amorphous SiO2 with 4.1 OH/nm², reaction O-H* + HfCl4 → O-HfCl3* + HCl at a full inhibitor layer of HCOOH (bound by HCOOH + OH* → CHO2* + H2O; 4.1 per nm²), less one molecule per cell,, supercell area of 1.45 nm² by r2SCAN+rVV10 (remark: one patch of a glass that a learned potential made; the slab has a lower form) -> Bader charge of the reacting O atom at the transition state -1.50 e, Bader charge of the reacting H atom at the transition state 0.48 e, Bader charge of the reacting Hf atom at the transition state 2.55 e, Bader charge of the reacting Cl atom at the transition state -0.49 e